Simulation summary

HSE06 run on SrNaRb₂Cl₅ (Cmc2₁) finished: theoretical bandgap energy = 6.22 eV
r²SCAN run on Zr4CAs2N (P-3m1) finished: L* = 73, CIE a* = 3, CIE b* = 0.00, chroma (C*_ab) = 3
r2SCAN shifted to the HSE06 gap run on SnCuY₃Se₇ (P6₃) finished: static index of refraction (electronic only) = 2.81, ε_inf = 7.90, index of refraction at 589 nm = 3.19, long-wavelength Δn = 0.000, double refraction for 589 nm light = 0.077, energy at which direct absorption first reaches 1 per micrometre = 2.20 eV
HSE06 run on MnNaPO₄ (Cmcm) finished: maximum absolute local magnetic moment on Mn (atomic-sphere integration) = 4.22 Bohr magnetons
r²SCAN run on CuPdLaSi₂ (I4̄m2) finished: Fermi-level DOS projected onto La 5d orbitals (per eV per La atom) = 0.51, Fermi-level DOS projected onto La 4f orbitals (per eV per La atom) = 0.077, Fermi-level DOS projected onto Pd 4d orbitals (per eV per Pd atom) = 0.22, Fermi-level DOS projected onto Cu 3d orbitals (per eV per Cu atom) = 0.12, Fermi-level DOS projected onto Si 3p orbitals (per eV per Si atom) = 0.31
r²SCAN run on Cs4KMg3F12 (Im-3m) finished: formation energy from the elements = -3.18 eV atom⁻¹
r²SCAN run on Ga₆Mg₅ (Cmmm) finished: gallium 4s occupation number per atom = 1.3, Ga 4s-band center vs. E_F (occupied states) = -6.69 eV, gallium 4p occupation number per atom = 2.9, Ga 4p-band center vs. E_F (occupied states) = -3.01 eV
r2SCAN + SOC run on TiZnNa₂O₄ (I4̄) finished: spin-orbit-induced spin splitting in the valence band = 0.00 meV, conduction-band spin splitting = 0.00 meV
r2SCAN+rVV10 run on Ba₃P₂O (Pbam) finished: hole effective mass along [010] = 0.47 m_e, m_h* (∥ a) = 0.47 m_e, hole effective mass along the c axis = 4.0 m_e
r2SCAN+rVV10 run on Bi₂CeK₃Se₆ (C2/m) finished: Ce atomic magnetic moment μ(Ce) = 1.02 Bohr magnetons
r²SCAN run on Fr2AmF8 (I4/mmm) finished: conduction-band density-of-states effective mass = 6.6 m_e, effective density of states for electrons at T = 300 K = 4.2e+20 cm⁻³, spacing of the two lowest conduction bands in the spin channel of the CBM = 0.00 eV, ΔE from CBM to opposite-spin CBM = 1.46 eV, effective hole mass = 14 m_e, hole DOS effective mass = 7.8 m_e
r2SCAN+U+rVV10 run on MnH₂Br₄ (P1̄) finished: magnetic moment per atom = 0.00 μB per atom
r²SCAN run on AlGa₂Ti₃ (C2/c) finished: reflectance at a wavelength of 450 nm = 53 %, reflectance at a wavelength of 550 nm = 54 %, reflectance at a wavelength of 633 nm = 54 %, reflectance at a wavelength of 650 nm = 54 %
r²SCAN run on YMg4Zn (Pmma) finished: Fermi-level DOS projected onto Y 4d orbitals (per eV per Y atom) = 1.14, Fermi-level DOS projected onto Zn 3d orbitals (per eV per Zn atom) = 0.005
r2SCAN+rVV10 run on HgPb₃Tl₂Cl₈ (R3m) finished: thallium 6s occupation number per atom = 2.0, occupied Tl 6s band center relative to the valence band maximum = -4.18 eV, thallium 6p occupation number per atom = 0.6, lead 6s occupation number per atom = 2.0, occupied Pb 6s band center relative to the valence band maximum = -6.88 eV, lead 6p occupation number per atom = 1.2
r²SCAN run on Ba4AuN (Cmcm) finished: reflectance at a wavelength of 450 nm = 26 %, reflectance at a wavelength of 550 nm = 29 %, reflectance at a wavelength of 633 nm = 23 %, reflectance at a wavelength of 650 nm = 25 %
r²SCAN run on Cd₂Th (P6/mmm) finished: mean Bader atomic volume of thorium = 26.8 Å3, mean Bader atomic volume of cadmium = 24.7 Å3
r2SCAN shifted to the HSE06 gap + SOC run on AgLi₂KI₄ (I4̄2m) finished: static index of refraction (electronic only) = 1.92, ε_inf = 3.70, index of refraction at 589 nm = 1.98, long-wavelength Δn = 0.061, double refraction for 589 nm light = 0.068, Abbe's number = 21
r2SCAN+rVV10 run on C₁₀H₂₀CuN₂O₆ (P2₁/c) finished: μ_0M_s = 0.034 T
r²SCAN run on AgCa₂TeO₆ (P1) finished: energy above the convex hull = 69 meV/atom, cohesive energy E_c = 4.50 eV atom⁻¹, ρ = 5.16 g/cm^3, formation enthalpy with spin-orbit coupling = -1.859 eV atom⁻¹
r²SCAN run on Sn₂In₂Sr (I4/mmm) finished: imaginary part of the dielectric constant due to interband transitions at 0.5 eV = 27, imaginary part of the dielectric constant due to interband transitions at 0.75 eV = 11, imaginary part of the dielectric constant due to interband transitions at 1 eV = 7.3, imaginary part of the dielectric constant due to interband transitions at 1.25 eV = 6.8, imaginary part of the dielectric constant due to interband transitions at 1.5 eV = 8.2, imaginary part of the dielectric constant due to interband transitions at 2 eV = 25
r²SCAN run on Ag₅PdBa₆ (Cmmm) finished: mean Bader atomic volume of barium = 29.4 Å3, mean Bader atomic volume of palladium = 36.6 Å3, mean Bader atomic volume of silver = 36.4 Å3
HSE06 run on FeCo₂S₄ (P4₁22) finished: theoretical direct band gap = 0.77 eV
r²SCAN run on Sr4CaCr2O6S2 (P-4m2) finished: max. atomic-sphere spin moment m_s = 2.24 Bohr magnetons, energy difference E_non-AM − E_AM between the most stable non-altermagnetic and altermagnetic orders = -3.1 meV per magnetic atom
r²SCAN run on Ga₂Mn₆N (P4/mmm) finished: mean Bader atomic volume of manganese = 12.7 Å3, mean Bader atomic volume of gallium = 18.2 Å3, mean Bader atomic volume of nitrogen = 9.9 Å3
r²SCAN run on Al₄Mo₂Zr (I4/mmm) finished: shear modulus G = 89.6 GPa, Young's modulus E = 226 GPa, Poisson ratio (ν) = 0.26, ρ = 5.66 g/cm^3, B = 158 GPa, universal elastic anisotropy index = 0.63
r²SCAN run on GdBa₄SbO₈ (Cmmm) finished: hole effective mass along [010] = 2.2 m_e, m_h* (∥ a) = 12 m_e, hole effective mass along the c axis = 17 m_e
r²SCAN run on Ag₃PdSr₃ (C2/m) finished: palladium 4d occupation number per atom = 9.7, Pd 4d-band center vs. E_F (occupied states) = -2.39 eV, silver 4d occupation number per atom = 9.9, Ag 4d-band center vs. E_F (occupied states) = -4.97 eV
r2SCAN+rVV10 shifted to the HSE06 gap run on TcAgRbCl₆ (P3̄1c) finished: theoretical absorption threshold measured from the band-gap energy = 0.00 eV, energy at which direct absorption first reaches 10 per micrometre = 2.75 eV, coefficient of direct absorption for 589 nm light = 0.00 per μm, photovoltaic efficiency limit of a 0.5 μm film from direct optical transitions = 7.8 %
r2SCAN+U run on Nb₂MnRa₃O₉ (P3̄m1) finished: formation energy from the elements = -3.08 eV atom⁻¹
r2SCAN+rVV10 run on BiSnBa₂Sb (Pmmn) finished: ρλ product along the least favorable axis = 79.7 ×10⁻¹⁶ Ω m²
r2SCAN+rVV10 run on SnIn₉Te₆ (I4/m) finished: Fermi-level DOS projected onto In 5s orbitals (per eV per In atom) = 0.14, Fermi-level DOS projected onto In 5p orbitals (per eV per In atom) = 0.097, Fermi-level DOS projected onto Sn 5s orbitals (per eV per Sn atom) = 0.21, Fermi-level DOS projected onto Sn 5p orbitals (per eV per Sn atom) = 0.16, Fermi-level DOS projected onto Te 5s orbitals (per eV per Te atom) = 0.024, Fermi-level DOS projected onto Te 5p orbitals (per eV per Te atom) = 0.29